Simulation summary

| formula | system | theory | remark | result |
|---|---|---|---|---|
| the rock-salt TiN(001) / bcc Mo(110) junction | listed from the bottom up, matched at 5:7 surface cells, strained by up to 2.6%, each crystal's close-packed rows turned from the last one's by 9° | RPBE | the same calculation in r2SCAN missed its lab check; an idealized interface | work of adhesion (W_adh) between the lower TiN slab and the upper molybdenum slab 2.07 J m-2 |
| fcc Rh(111)/rocksalt ZrN(001)/fcc Rh(111) heterostructure with a ZrN thickness of 4 atomic planes | written from the bottom layer up, lattice-matched with 5:3:5 surface cells, strains up to 1.6%, close-packed rows misoriented by 14° at the lower interface and 14° at the upper, upper lead in the same crystal orientation as the lower | RPBE | the same calculation in r2SCAN missed its lab check; an idealized interface | W_adh (ZrN/upper Rh) 1.93 J m-2 |
| Mo(110) under a methylated silica monolayer that faces it with 4 hydroxyl groups per Si8O12 cell | as a model for low-κ dielectrics | RPBE+D4 | not checked against measurements; an idealized interface; its dispersion energy is unsure | work of adhesion per unit area 0.421 J m-2 |
| the fcc Rh(111) / CsCl-type RuSi(110) junction | listed from the bottom up, matched at 15:8 surface cells, strained by up to 1.1%, close-packed rows parallel | GGA-PBEsol | the same calculation in r2SCAN missed its lab check; an idealized interface | W_a for RuSi over Rh 4.24 J m-2 |
| the L12 Al3Sc(111) / CsCl-type RhAl(110) junction | listed from the bottom up, matched at 5:12 surface cells, strained by up to 1.5%, each crystal's close-packed rows turned from the last one's by 19° | r2SCAN meta-GGA | this method missed its lab check; an idealized interface | RhAl-on-Al3Sc work of adhesion 2.53 J m-2 |
| C54 TiSi2(001) / 4 atomic planes of Mo2N (fcc metal with ordered N in half of its octahedral holes)(001) / C54 TiSi2(001) junction | bottom to top, 7:8:7 surface-cell matching, strain up to 2%, close-packed rows rotated by 14° then 14° from one crystal to the next, a < b < c | r2SCAN meta-GGA | this method missed its lab check; an idealized interface; it has moments that may be an artifact | work of adhesion at the upper Mo2N/TiSi2 interface 3.08 J m-2 |
| junction with 4 atomic layers of NaCl-type TaC(001) between two hcp Ru(0001) electrodes | bottom layer first, near-coincidence cell with 5, 3 and 5 surface unit cells, strain no more than 2.5%, twist angles between neighbouring crystals' close-packed directions θ_1 = 14°, θ_2 = 14° | RPBE | the same calculation in r2SCAN missed its lab check; an idealized interface; a lower structure may exist | W_adh (TaC/upper Ru) 2.52 J m-2 |
| FeB-type TiSi(010) / 4 atomic planes of hcp Ru(0001) / FeB-type TiSi(010) junction | bottom layer first, near-coincidence cell with 3, 15 and 3 surface unit cells, strain no more than 2.1%, twist angles between neighbouring crystals' close-packed directions θ_1 = 8°, θ_2 = 8° | GGA-PBEsol | the same calculation in r2SCAN missed its lab check; an idealized interface; a lower structure may exist | adhesion work at the Ru/top TiSi interface 4.58 J m-2 |